Compound; Symmetry; Case; Functional; Remark; Interatomic distance r(Sb–O) to the 4th closest O atom [Å]; Sb–O stretching force constant for the 4th nearest O atom [eV/Å²]; Interatomic distance r(Sb–O) to the 5th closest O atom [Å]; Sb–O stretching force constant for the 5th nearest O atom [eV/Å²]
ZnInGaO₄ (indium gallium zinc oxide); R3m, rhombohedral; antimony-on-gallium substitution, ordered host, defect in charge state 0; hybrid DFT (HSE06); its small supercell probably lowers the symmetry; 2.12; 5.5; 2.13; 4.3